Computed values

compound & space group & system & method & E_surf [J/m^2] \\
\hline
CaMgSnS4 & Pmc21 & (110) surface & r2SCAN+rVV10 & 0.8 \\